Calculated properties

Task: estimate the GGA-PBE result for a neutral niobium vacancy in Nb2CN in Imm2 (32-atom supercell, elemental reference states).
Answer: formation enthalpy 4.14 eV

Task: estimate the DFT-LDA result for a neutral F interstitial in VS2 in P63/mmc (24-atom cell, S-rich) (remark: doubtful: it includes the strain energy of another functional's geometry).
Answer: formation enthalpy -1.88 eV